Simulation summary

Within r2SCAN+D3(BJ), an atomically thin sheet of Zr$_{2}$TaSnSe$_{8}$ [Pm, #6] (2 layers) is found to have a mean distance to the nearest neighbour of 2.638 Å, a height between the outermost atoms of 9.451 Å and a mean spacing of the layers of 6.184 Å. A (010) slab of W$_{3}$Ag [Immm, #71] (8.8 Å film) was studied in r²SCAN, where its mean distance to the nearest neighbour equals 2.661 Å, its distance between the film's outermost nuclei equals 7.191 Å and its shortest distance between two atoms equals 2.583 Å. Within PBEsol, a (010) slab of Fe$_{2}$Pt$_{2}$Pd$_{5}$ [C2/m, #12] (3.8 Å film) is found to have a mean distance to the nearest neighbour of 2.539 Å, a distance between the film's outermost nuclei of 2.118 Å and a shortest distance between two atoms of 2.507 Å. Within PBEsol, a (110) surface slab of Y$_{3}$Pt$_{2}$Ni (about 12 Å thick ({110} on the underlying cubic axes), with Au for the outermost Pt) is found to have a mean distance to the nearest neighbour of 2.842 Å, a height between the outermost atoms of 9.922 Å and a distance from a replaced site to the nearest atom of the rest of the film of 2.943 Å.